Simulation summary

Q: What does MS-PBEl give for InAl4PSb4 in R3m (on the lattice of GaAl4PSb4) (remark: doubtful: the gap is so narrow that the bands may be crossed or inverted)?
A: The calculated band-gap energy is 0.1 eV.

Q: What does SevenNet-0 (machine-learned potential) give for rhombohedral KScTe$_{2}$ in R3m, rhombohedral?
A: The elastic stiffness coefficient c$_{44}$ is 0.85 GPa and the ν$_{H}$ is 0.402.

Task: estimate the mBEEF result for zinc blende ZnTe (+6.75% [001]/[110] shear strain).
Answer: strain-induced change in total energy 14.00 meV per atom and τ 2.295 GPa

Q: What does PBEsol give for monoclinic SnHgCu$_{2}$Se$_{3}$Te in Cm, monoclinic?
A: The V/N is 25 Å³ per atom.